First-principles data

formula  case  theory  remark  transition-state energy relative to the separated reactants [eV]  change in transition-state energy due to the inhibitor (inhibited − uninhibited, most favorable site on each) [eV]  energy change of reaction from isolated reactants to adsorbed products [eV]
bare Mo(110)  reaction Mo(PhEt)2 → C16H19Mo* + H* (by C-H scission; Mo(PhEt)2 = bis(ethylbenzene)molybdenum) at a full inhibitor layer of 3-hexyne (bound by hexyne → C6H9* + ½ H2; 3.3 per nm²), less one molecule per cell,, 1.54 nm² cell  rev-vdW-DF2//r²SCAN+rVV10  not checked against measurements; a structure isn't fully relaxed  0.11  3.20  -1.01